First-principles data

According to PET-OMat-S (machine-learned potential), RhLiTe2 (P-3m1, No. 164) has an incompressibility of 51 GPa.
At the WC level, RhLi2Sb (F-43m, No. 216) shows an incompressibility of 89 GPa.
At the GGA-PBEsol level, ordered Ge0.25Sn0.75O2 (Pmmm, No. 47) shows an incompressibility of 198 GPa.
At the GGA-PBEsol level, AlGa3N3P (P3m1, No. 156) shows an incompressibility of 146 GPa.
At the MACE-MPA-0 (machine-learned potential) level, Al2ZnAu3 (P4/mmm, No. 123) shows an incompressibility of 116 GPa.
At the rVV10 level, Mo3S5Se (Cm, No. 8) shows an incompressibility of 52 GPa.
At the PET-MAD-S 1.6 (machine-learned potential) level, Pt4Pd4ZnAg (C2/m) shows an incompressibility of 179 GPa.
According to PET-OMat-S (machine-learned potential), V3Mo5 (Im-3m) has an incompressibility of 229 GPa.